1. atomic hydrogen on cubic fluorite CoSi2(110) at a coverage of one adatom per cell, surface cell area 120 Å²: DFT (r2SCAN) (remark: the bare face reconstructs in this cell) mean length of the Co–H bonds joining the added atoms to the substrate 1.63 Å, mean length of the Si–H bonds joining the added atoms to the substrate 1.66 Å